Computed values

Formula; Space group; System; Functional; Remark; Result
O3 adsorbed on β-Si3N4(0001) with 6.0 NH2 and 6.0 NH per nm²; -; coverage 0.67 per nm², reacted: split into O2 (on Si) and NOH2 (with NH2 from the surface, unbound), 1 O-O bond opened; rev-vdW-DF2//r²SCAN+rVV10; "not checked against measurements; other products may be lower"; adsorption energy of the reacted state relative to the gas-phase molecule (negative if exothermic) -1.44 eV
MoSi2(112) surface reaction cyclo[CH(SiI2)CHCHCHCH]* → cyclo[CH(SiI)CHCHCHCH]* + I* (tetragonal crystal structure, silicon termination); -; -; r²SCAN+rVV10//rev-vdW-DF2; "not checked against measurements; the surface itself rearranges"; reaction energy relative to isolated adsorbed species, without coadsorbate interactions -0.30 eV
SiH3 adsorbed on hydroxylated monoclinic HfO2(-111) with 2.3 × 10¹⁴ terminal and 2.3 × 10¹⁴ bridging OH per cm²; -; coverage 0.76 per nm², intact; HSE06-D3//r²SCAN+rVV10; not checked against measurements; adsorption energy (negative if bound) -1.22 eV
Ru (0001), bare; -; "bis(cyclopentadienyl)ruthenium adsorbed on a full inhibitor layer of pyridine (bound by pyridine → pyridine*; 2.5 per nm²), 1.57 nm² cell"; transition-state theory on rev-vdW-DF2//r²SCAN+rVV10; "not checked against measurements; with estimated vibrations"; "Arrhenius Ea for molecular desorption at 250 °C 0.55 eV; log10 of the rate constant for non-dissociative desorption in s⁻¹ at 150 °C 9.7; log10 of the rate constant for non-dissociative desorption in s⁻¹ at 250 °C 11.0; log10 of the rate constant for non-dissociative desorption in s⁻¹ at 350 °C 11.8"
NbRh; P4/mmm; r2SCAN structure; LAK + Boltzmann transport with a constant mean free path; "the same calculation in r2SCAN missed its lab check; the lattice has imaginary phonons at 295 K in one or more functionals"; "initial slope dρ_H/dB of the ordinary Hall resistivity for B ∥ a at 295 K (negative if electron-like) 0.868 ×10⁻¹⁰ m³/C; ordinary Hall coefficient R0 in the low-field limit (T = 295 K, H ∥ c, negative for electrons) 0.467 ×10⁻¹⁰ m³/C; direction-averaged ordinary low-field Hall coefficient RH at 295 K (negative for electrons) 0.734 ×10⁻¹⁰ m³/C"
CHCHCCH on Al-terminated θ-CuAl2(001); -; -; rev-vdW-DF2; -; "net QTAIM charge on the adsorbate -2.48 e; ΔΦ upon adsorption (1 adsorbate per 1.46 nm²) -0.01 eV; largest harmonic frequency of the adsorbed species 3009 cm-1"
Br⁺ fragment ion production via e⁻ + SiFClBrI → SiFClI + Br⁺ + 2e⁻ in the gas phase; -; -; CCSD(T)//ωB97X-D3(BJ); not checked against measurements; 0 K thermochemical threshold energy 15.58 eV
am-InGaZnO4; -; "O atom (bonded to 1 In, 1 Ga and 1 Zn; 3.55 Å from the defect) at an O vacancy holding two H (charge +2; as one H on metal and a hydroxyl; the missing O was bonded to 2 In and 1 Ga; nearest metals Ga at 1.8 Å, In at 2.1 Å, In at 3.0 Å, Ga at 3.7 Å and Ga at 3.7 Å)"; LAK on r²SCAN geometries; "such values missed their lab check; a learned potential made the glass"; ¹⁷O QCC (C_Q) 5.28 MHz